DFT results

## triclinic InCd$_{2}$HgAgTeS$_{4}$ (P1)
r2SCAN+rVV10 results
density: 5.68 g/cm³
energy above competing phases: 62 meV/atom
cohesive energy: 2.92 eV/atom